1. Cu2MgGeTe4 (001) in I-42m, top layer half a plane of Cu, then 2 Te: r2SCAN+rVV10 outer atoms move out from slab middle (Cu) -1.25 Å
2. CdInPS in R3m, neutral P-site vacancy (V_P), P-rich: r2SCAN+rVV10 formation energy 3.00 eV